Calculations on Cs2K2OAt2 [I4/mmm] with LDA (remark: doubtful) yield an average electronic part of the relative permittivity of 3.454 and an orientationally averaged refractive index in the long-wavelength limit of 1.858.
With r2SCAN+D4, we obtain for tetragonal CsRbIn2O4 [I-4] a volume per atom of 20.0 Å³ per atom.
With PBEsol+D3(BJ), we obtain for orthorhombic Zn7Se6Te [Imm2] a harmonic average of the effective mass of holes over crystal directions of 0.281 mₑ.
Calculations on orthorhombic Mg3HgS4 [Cmmm] (+1.8% shear deformation between [100] and [010]) with HSE06 yield a minimum optical phonon frequency ω_min at the Γ point (imaginary modes negative) of 61.93 cm⁻¹.
Calculations on rhombohedral AlGaSnI6 [R3] with SevenNet-0+D3(BJ) (machine-learned potential) yield a ΔEf of -0.84 eV/atom.
Calculations on trigonal NbMoS3Se [P3m1] (uniaxially strained by +1.5% along [11-20]) with HSEsol yield a DOS within ~0.2 eV of EF of 0.390 states/eV per atom.
With sX-LDA, we obtain for ZrSn2S6 [R-3] a computed lowest direct band-gap energy E_dir of 1.415 eV.
Calculations on CoAgInSe3 [Cm] with TASK (remark: not the ground state) yield a largest single-site spin moment (m_max) of 2.516 Bohr magnetons.